Simulation summary

Calculations on olivine magnesium manganese silicate with r2SCAN+U yield a shear modulus of 63 GPa and a Young's modulus of elasticity of 162 GPa.
With r2SCAN meta-GGA, we obtain for ZrTa2Be2C4 in R-3m a shear modulus of 217 GPa and a Young's modulus of elasticity of 514 GPa.
Calculations on macedonite (lead titanate) with r2SCAN meta-GGA yield a shear modulus of 44 GPa and a Young's modulus of elasticity of 110 GPa. In the lab, it shows a Young's modulus of 81 GPa (298 K).
Calculations on trigonal Sc$_2$CI$_2$ in P-3m1, #164 with r2SCAN+D4 yield a shear modulus of 24 GPa and a Young's modulus of elasticity of 60 GPa.
With r2SCAN+rVV10, we obtain for rhombohedral Bi$_8$S$_3$ in R-3m, #166 a shear modulus of 19 GPa and a Young's modulus of elasticity of 48 GPa.
With r2SCAN meta-GGA, we obtain for tetragonal Ti$_4$Co$_7$Si$_4$ in P4$_2$/nmc, #137 a shear modulus of 112 GPa and a Young's modulus of elasticity of 286 GPa.
Calculations on K8OsTa7O23N in P4mm with r2SCAN meta-GGA yield a shear modulus of 114 GPa and a Young's modulus of elasticity of 282 GPa.
With r2SCAN meta-GGA, we obtain for trigonal copper(I) perrhenate (CuReO$_4$) in P3$_1$21, #152 a shear modulus of 5 GPa and a Young's modulus of elasticity of 12 GPa.